| Formula | Symmetry | Case | Theory | Result |
|---|---|---|---|---|
| Sc3MoN4 | P2/c | - | Boltzmann equation in the hybrid HSE06 | mean width of the phonons, as a share of their frequency, in HSE06 at 300 K 1.3 % |
| NiCaAs<sub>2</sub>O<sub>7</sub> | #2 | temperature: 300 | Boltzmann equation in the hybrid HSE06 | mean width of the phonons, as a share of their frequency, in HSE06 at 300 K 5.2 %; share of the lattice thermal conductivity that is tunnelling between modes at 300 K by the Boltzmann equation in HSE06 32.00 % |
| ScAsTe | #129 | temperature: 300 | Boltzmann equation in the hybrid HSE06 | mean width of the phonons, as a share of their frequency, in HSE06 at 300 K 2.5 %; share of the lattice thermal conductivity that is tunnelling between modes at 300 K by the Boltzmann equation in HSE06 5.55 % |
| Cu<sub>3</sub>NaF<sub>7</sub> | #15 | - | Boltzmann equation in the hybrid HSE06 | mean width of the phonons, as a share of their frequency, in HSE06 at 300 K 10.0 % |
| two-layer pseudowollastonite (monocalcium silicate) | #15 | - | Boltzmann equation in the hybrid HSE06 | mean width of the phonons, as a share of their frequency, in HSE06 at 300 K 11.0 % |
| AgMoO<sub>6</sub>As | #19 | - | Boltzmann equation in the hybrid HSE06 | mean width of the phonons, as a share of their frequency, in HSE06 at 300 K 9.1 % |
| Er<sub>4</sub>Si<sub>3</sub> | #220 | - | Boltzmann equation in the hybrid HSE06 | mean width of the phonons, as a share of their frequency, in HSE06 at 300 K 1.1 % |
| SnCu<sub>2</sub>Rb<sub>2</sub>Te<sub>4</sub> | #15 | temperature: 300 | Boltzmann equation in the hybrid HSE06 | mean width of the phonons, as a share of their frequency, in HSE06 at 300 K 22.9 % |
| MgAg5Zn4 | P4/mmm | - | Boltzmann equation in the hybrid HSE06 | mean width of the phonons, as a share of their frequency, in HSE06 at 300 K 8.8 % |
| NaSn3SbTe5 | R3m | - | Boltzmann equation in the hybrid HSE06 | mean width of the phonons, as a share of their frequency, in HSE06 at 300 K 10.9 % |
| CuCrO2 | P63/mmc | - | Boltzmann equation in the hybrid HSE06 | mean width of the phonons, as a share of their frequency, in HSE06 at 300 K 0.6 % |